## Ta6Fe5Rh [Immm]
r2SCAN + SOC results
rhodium orbital moment m_orb for S ∥ c: 0.020 μ_B
Rh orbital moment for magnetization along the b axis: 0.017 μ_B

## tetragonal Ti₂FeGa₂ [No. 141]
r2SCAN + SOC results
iron orbital moment m_orb for S ∥ c: 0.019 μ_B
Ti orbital moment for magnetization along the a axis: -0.007 μ_B
Fe orbital moment for magnetization along the a axis: 0.019 μ_B

## tetragonal MnPdCu₂ [No. 123]
r2SCAN + SOC results
manganese orbital moment m_orb for S ∥ c: 0.010 μ_B
palladium orbital moment m_orb for S ∥ c: 0.016 μ_B
Mn orbital moment for magnetization along the a axis: 0.010 μ_B

## MnPt9Al2 [P4/mmm]
r2SCAN + SOC results
manganese orbital moment m_orb for S ∥ c: 0.024 μ_B